DFT results

When PdPtTa2 in Cmmm, No. 65 (ε_biax = +0.5% in the (001) plane) is calculated with LAK, the volume is 17 Å³/atom.